Simulation summary

| Crystal | Symmetry | Method | Remark | Elastic constant C11 [GPa] | Elastic constant C12 [GPa] | Elastic constant C13 [GPa] | Elastic constant C33 [GPa] | Elastic constant C44 [GPa] |
|---|---|---|---|---|---|---|---|---|
| ScTaO4 | I4_1/a, tetragonal | DFT (PBEsol) | doubtful: the cell is unstable against strain in DFT | 336.9 | 158.7 | 65.00 | 256.6 | 8.86 |